Computed values

surface reaction CH3I_ads → CH3_ads + I_ads on single-crystal Cu(111) by rev-vdW-DF2 (remark: not checked against measurements) => ΔrE for separately adsorbed species -0.98 eV
a-Si3N4 with 4.3 NH2/nm² and 4.3 NH/nm², reaction N-H* + Hf(MeCp)2Me2 → N-Hf(MeCp)2Me* + CH4 (Hf(MeCp)2Me2 = dimethylbis(methylcyclopentadienyl)hafnium), slab cell with a surface area of 2.33 nm² by optB88-vdW//r²SCAN+rVV10 (remark: not checked against measurements; its edge-sharing tetrahedra may be unusually reactive; one patch of a glass that a learned potential made; the slab has a lower form) => E(adsorbed products) − E(separated reactants) -2.46 eV, overall energy change of reaction from isolated reactants to isolated products -2.21 eV, product desorption energy 0.24 eV
surface reaction MoF6_ads → MoF5_ads + F_ads on single-crystal Mo(110) by rev-vdW-DF2 (remark: this method puts whole depositions too far uphill; an adsorbed state has a lower form, perhaps behind a barrier) => ΔrE for separately adsorbed species -1.88 eV
the reaction CH3NH* → CH3N* + H* on Si-terminated tetragonal MoSi2(112) by optB88-vdW//rev-vdW-DF2 (remark: not checked against measurements) => ΔrE for separately adsorbed species -0.20 eV